Calculated properties

Formula & Symmetry & System & Functional & Remark & Result \\
\hline
Ge2Hg2STe3 & P4/mmm & - & SCAN & - & D(E) averaged from about 0.2 eV below to about 0.2 eV above EF 0.269 states/eV per atom \\
As2S2Te & I4/mmm & - & r²SCAN-L & - & D(E) averaged from about 0.2 eV below to about 0.2 eV above EF 0.339 states/eV per atom \\
W2CoPt2Ni & P4mm & on the lattice of Fe2CoPt2Ni & HSE06 hybrid DFT & - & D(E) averaged from about 0.2 eV below to about 0.2 eV above EF 0.421 states/eV per atom; DOS spin polarization near EF 18.13 %; max. atomic spin moment ms 2.013 μ_B \\
Sr2MgSn3 & Cm & - & optB88-vdW & - & D(E) averaged from about 0.2 eV below to about 0.2 eV above EF 0.248 states/eV per atom \\
AuCu7 & Fm-3m & - & OFR2 & - & D(E) averaged from about 0.2 eV below to about 0.2 eV above EF 0.305 states/eV per atom \\
B2 AgCd & - & +2.25% biaxial strain in the (001) plane, other dimensions held & WC & - & D(E) averaged from about 0.2 eV below to about 0.2 eV above EF 0.262 states/eV per atom; avg. Fermi velocity vF 14.97 10⁵ m/s; energy relative to the unstrained structure 10.76 meV per atom; half-trace of the in-plane stress tensor (compression negative) 3.891 GPa \\
Hg4Ag5 & I4/mmm & - & r2SCAN meta-GGA & - & D(E) averaged from about 0.2 eV below to about 0.2 eV above EF 0.276 states/eV per atom \\
AgAuNiSn & P3m1 & - & r²SCAN-L & - & D(E) averaged from about 0.2 eV below to about 0.2 eV above EF 0.409 states/eV per atom; avg. Fermi velocity vF 5.903 10⁵ m/s \\
SrAlB2O6 & R-3 & at 6 GPa & DFT (PBEsol) & - & D(E) averaged from about 0.2 eV below to about 0.2 eV above EF 0.910 states/eV per atom \\
Mn2RuZnC & P4/mmm & on the lattice of Mn2CoZnC & SCAN & - & D(E) averaged from about 0.2 eV below to about 0.2 eV above EF 0.405 states/eV per atom; DOS spin polarization near EF -49.21 %; max. atomic spin moment ms 3.260 μ_B \\
Zr2TiGe2 & P4/mbm & - & optB86b-vdW & - & D(E) averaged from about 0.2 eV below to about 0.2 eV above EF 1.034 states/eV per atom \\
HfZrCo4 & F-43m & - & HSE12s+SOC & - & D(E) averaged from about 0.2 eV below to about 0.2 eV above EF 0.659 states/eV per atom \\
Ni3AgIn4 & Im-3m & - & r²SCAN+rVV10 & - & D(E) averaged from about 0.2 eV below to about 0.2 eV above EF 0.362 states/eV per atom \\
Ti3Ru & Fm-3m & - & r²SCAN+SOC & - & D(E) averaged from about 0.2 eV below to about 0.2 eV above EF 0.694 states/eV per atom; max. atomic spin moment ms 1.236 μ_B; maximum absolute site-resolved orbital moment m_orb 0.020 μ_B \\
SnCd4Se4Te & R3m & +1.6% biaxial strain in the (0001) plane & DFT (PBEsol) & - & D(E) averaged from about 0.2 eV below to about 0.2 eV above EF 0.142 states/eV per atom; energy relative to the unstrained structure 3.514 meV per atom; half-trace of the in-plane stress tensor (compression negative) 1.529 GPa \\
rutile VO2 & P42/mnm & +2.4% shear strain between [110] and [001] & DFT (PBEsol) & - & D(E) averaged from about 0.2 eV below to about 0.2 eV above EF 0.505 states/eV per atom; DOS spin polarization near EF 82.82 %; max. atomic spin moment ms 1.017 μ_B; energy relative to the unstrained structure 2.336 meV per atom; shear stress 3.214 GPa \\
C40 NbSi2 & P6222 & - & DFT-LDA & - & D(E) averaged from about 0.2 eV below to about 0.2 eV above EF 0.387 states/eV per atom; structural energy difference relative to the P6422 form 0.00 meV per atom \\
BaSc4Ga5 & P4/mmm & - & r2SCAN meta-GGA & doubtful & D(E) averaged from about 0.2 eV below to about 0.2 eV above EF 0.504 states/eV per atom \\
Mn4FePtNi4 & P4/m & - & PBEsol+SOC & - & D(E) averaged from about 0.2 eV below to about 0.2 eV above EF 0.805 states/eV per atom; max. atomic spin moment ms 3.449 μ_B; maximum absolute site-resolved orbital moment m_orb 0.065 μ_B \\
CoPt2Cu3 & Pmmm & +0.5% biaxial strain in the (001) plane & r2SCAN meta-GGA & - & D(E) averaged from about 0.2 eV below to about 0.2 eV above EF 0.489 states/eV per atom; DOS spin polarization near EF -35.24 %; max. atomic spin moment ms 2.197 μ_B; orbital part of the moment on the most strongly magnetic element 0.054 μ_B; energy relative to the unstrained structure 0.620 meV per atom; half-trace of the in-plane stress tensor (compression negative) 1.564 GPa \\
CoNiPt2 & P-6m2 & - & HSE06 hybrid DFT & - & D(E) averaged from about 0.2 eV below to about 0.2 eV above EF 0.550 states/eV per atom; DOS spin polarization near EF -45.42 %; max. atomic spin moment ms 2.382 μ_B \\
CaInF6 & Fm-3m & - & DFT (PBEsol) & - & D(E) averaged from about 0.2 eV below to about 0.2 eV above EF 1.698 states/eV per atom; GH 12.62 GPa; isotropic Young's modulus in the Voigt–Reuss–Hill (VRH) scheme 35.05 GPa; elastic stiffness c11 124.5 GPa; elastic stiffness c12 16.39 GPa; elastic stiffness c44 1.62 GPa \\
TaCu5 & P-62m & - & r2SCAN meta-GGA & - & D(E) averaged from about 0.2 eV below to about 0.2 eV above EF 0.408 states/eV per atom \\
Mo4NiGaC2 & P-6m2 & - & DFT-LDA & - & D(E) averaged from about 0.2 eV below to about 0.2 eV above EF 0.817 states/eV per atom \\